We ran PBEsol ΔSCF on r²SCAN+rVV10 geometries on a surface Ti atom (bonded to H and 8 Si, and to Si of the adsorbate; 0.1 Å below the adsorbate-free surface's top heavy atom) beside intact adsorbed SiH2(NHtBu)2 on TiSi2(001) (Strukturbericht C54, clean surface) (surface concentration Γ = 0.64 nm⁻²) (remark: its lab check passed, but had no case like this; the thin slab distorts; the surface is metastable, as it has a lower form; its calibration, in a metal, may not carry over; at best metastable, as a reacted form is lower) and found that its core-level Ti 2p3/2 binding energy (from the Fermi level, calibrated to one measured line) is 453.74 eV.